Calculated properties

Crystal  System  Method  Remark  Result
homogeneous gas reaction in which Ru(CH2CHCHCH2)(CO)2 oxidatively adds HI to afford RuH(CH2CHCHCH2)I(CO)2  -  r²SCAN-D4//ωB97X-D3(BJ)  the same calculation in ωB97M-V missed its lab check on transition metals' reaction enthalpies; a species has a lower, rearranged form; the path may end in a higher isomer of the product  298 K reaction enthalpy -139.3 kJ mol⁻¹
pair of neutral Zr and La atoms in vacuum  lowest electronic state found, relative to the separate atoms  scalar-relativistic MP2  not checked against measurements; far from CCSD(T), as second order isn't enough  interatomic potential at 1.8 Å 5.844 eV
interstitial C at the (112)[1-10] symmetric tilt grain boundary in C11b WSi2  one solute atom per 0.82 nm²  PBEsol  not checked against measurements  Δ(2γ_int) per solute atom in the Rice-Wang model, solute at its most stable site on either fracture surface (negative = embrittling) -1.04 eV
hydroxylated α-cristobalite SiO2(101) with 4.9 single silanols per nm²  reaction O-TaCl4* + BH3 → O-TaHCl3* + BH2Cl (ligand swap with a co-reactant; following O-H* + TaCl5 → O-TaCl4* + HCl; the grafted Ta is bonded to one O and one OH of the surface), 1.63 nm² cell  r²SCAN+rVV10  the saddle may be that of another motion  d(Ta–H) at the TS (bond formed) 1.75 Å; d(B–Cl) at the TS (bond formed) 1.75 Å; R(H-B) in the transition-state geometry, bond broken 2.41 Å; R(Ta-Cl) in the transition-state geometry, bond broken 3.50 Å; lower limit of the transition-state imaginary frequency 116 cm⁻¹
substrate-free ZrO2 film 6 cation layers thick, cut parallel to the (100) plane of the monoclinic P21/c crystal  with 2 × (O replaced by NH) on each face per 28 Å² cell  r²SCAN+rVV10  not checked against measurements  interlayer spacing between cation layers 1 and 2 (numbered from the surface, averaged over both faces) 2.133 Å; interlayer spacing between cation layers 2 and 3 (numbered from the surface, averaged over both faces) 2.792 Å; interlayer spacing between cation layers 3 and 4 (numbered from the surface, averaged over both faces) 2.256 Å
the reaction Si2H6* → 2 SiH3* on Si-terminated NiSi2(111)  -  r²SCAN+rVV10//rev-vdW-DF2  not checked against measurements  reaction energy E_rxn, non-interacting separate adsorbates -1.28 eV
a-In-Ga-O (cation ratio In:Ga = 1:5)  In atom (with a share of the trapped electrons; neighbours O at 2.23, 2.43, 2.44 and 2.44 Å; nearest metal Ga at 3.04 Å; 2.01 Å from the defect) at an O vacancy holding one H (charge -1; as H on metal; the missing O was bonded to 1 In and 2 Ga; nearest metals Ga at 1.9 Å, In at 2.0 Å, Ga at 2.4 Å, Ga at 3.4 Å and Ga at 3.6 Å)  r²SCAN  such values missed their lab check, which had only other elements; a learned potential made the glass; metals trap two of the electrons, and in HSE06 such forms are almost never as stable as charge +1  ¹¹⁵In quadrupolar coupling constant C_Q -301 MHz; electric-field-gradient (EFG) asymmetry η 0.48
dissociative electron attachment to gas-phase IrF2 yielding IrF⁻ + F  -  B2GP-PLYP-D3(BJ)//ωB97X-D3(BJ)  not checked against measurements  0 K thermochemical threshold energy 3.07 eV